Calculated properties

[rev-vdW-DF2] the reaction OOH* → OH* + O* on Ru(0001) (remark: this method missed its lab check; a bond is so stretched that an adsorbate may be little more than its pieces; the path may not begin at the reactant's pose; no saddle was found on the path): peak energy of the proposed reaction pathway with respect to the adsorbed reactant = 0.00 eV
[optB88-vdW//rev-vdW-DF2] decomposition of surface-bound Ir(CH2CHCH2)3 to surface-bound Ir(CH2CHCH2)2(CH2CHCH) and hydrogen adatom on Ir(111) (remark: the same calculation in rev-vdW-DF2 missed its lab check; the barrier may be too low, as DFT didn't follow the whole path; no saddle, as the path falls straight to the products): peak energy of the proposed reaction pathway with respect to the adsorbed reactant = 0.31 eV, apparent barrier along the proposed path, referenced to the gas-phase reactant = -1.10 eV
[RPBE//rev-vdW-DF2] CHC* → C2* + H* on Mo(110) precovered with 14.3 O/nm², slab area 1.12 × 10⁻¹⁴ cm² per cell (remark: the surface itself rearranges; the layer rearranges into a higher form than its reference, and a lower one may exist; the search may have missed a lower arrangement of the layer; no saddle, and the path may rise further): peak energy of the proposed reaction pathway with respect to the adsorbed reactant = 2.17 eV
[optB88-vdW//rev-vdW-DF2] decomposition of surface-bound POF3 to surface-bound PF2O and fluorine adatom on Rh(111) (remark: the same calculation in rev-vdW-DF2 missed its lab check; no saddle, as the path falls straight to the products): peak energy of the proposed reaction pathway with respect to the adsorbed reactant = 0.02 eV, apparent barrier along the proposed path, referenced to the gas-phase reactant = -0.50 eV